Computed values

| Compound | Case | Theory | Remark | Result |
|---|---|---|---|---|
| gas-phase reaction e + GeF(NH2)2 → NH2⁺ + GeF(NH2) + 2e | - | CCSD(T)//ωB97X-D3(BJ) | not checked against measurements | thermochemical threshold energy at 0 K 12.48 eV |
| gaseous Si(OH)(OEt)3⁺ | doublet, cation of: triethoxy(hydroxy)silane | ωB97X-D3(BJ) | - | zero-point energy 6.203 eV |